First-principles data

According to HSE, a vacancy on the oxygen sublattice (V_O) in θ-Al2O3 (#12) (O sublattice position coordinated by 3 Al atoms, mean separation 1.83 Å, total spin magnetization 0 μB (charge state +2), 1 μB (charge state +1)) (remark: one charge is never the lowest (negative U); such values missed their lab check) has a relaxation energy (charge +2, from the geometry of charge +1) of 2.52 eV and a relaxation energy (charge +1, from the geometry of charge +2) of 2.20 eV.

At the r²SCAN level, a manganese-on-silicon substitution (Mn_Si) in 3C-SiC (#216) (spin state with total moment 4 μB for defect charge -1 and 5 μB for defect charge -2) (remark: one charge would lose its carrier to a band; such values missed their lab check) shows a relaxation energy (charge -1, from the geometry of charge -2) of 0.28 eV, a Huang Rhys factor (charge -1, from the geometry of charge -2) of 4.2, an effective phonon energy (charge -1, along the -1/-2 configuration coordinate) of 58 meV, a relaxation energy (charge -2, from the geometry of charge -1) of 0.28 eV, a Huang Rhys factor (charge -2, from the geometry of charge -1) of 4.1 and an effective phonon energy (charge -2, along the -1/-2 configuration coordinate) of 59 meV.